DFT results

[DD-RSH-CAM] cubic C (carbon) [Fd-3m], Fe substitutional (remark: less sure for a partly filled d or f shell; this method missed its lab check): charge-state transition level (+1/0) referenced to the VBM = 0.73 eV, charge-state transition level (+1/0) under the CBM = 4.82 eV, charge-state transition level (0/-1) referenced to the VBM = 3.95 eV, charge-state transition level (0/-1) under the CBM = 1.61 eV
[RPBE//rev-vdW-DF2] Ru(cyclo[C(CHCH3)CHCHCHCH])(EtCp) adsorbed on Ru/Si-terminated CsCl-type RuSi(110) (remark: the same calculation in rev-vdW-DF2 missed its lab check): formation energy E_f with respect to solid ruthenium and gaseous CH4 and H2 = 18.24 eV
[LAK + a wind-force scattering model] OsAl [Pm-3m], jump of one host Al atom into a neighboring Al vacancy, 3 Å jump with fractional vector 1, 0, 0 (remark: the same calculation in r2SCAN missed its lab check; its sign is often wrong in transition metals): K (= Z*w·ρ, j ∥ jump direction, negative along the electron flow) = 75 μΩ cm
[r2SCAN on rescaled RPBE geometries] cubic Co (cobalt metal) [Fm-3m], bound vacancy–oxygen pair, ferromagnetic (remark: not checked against measurements; this functional tends to overestimate metals' moments): log₁₀ cv for 50% O trapping at 100 °C (cv in vacancies per host atom) = -15.4, log₁₀ cv for 50% O trapping at 400 °C (cv in vacancies per host atom) = -9.0, log₁₀ cv for 50% O trapping at 800 °C (cv in vacancies per host atom) = -6.0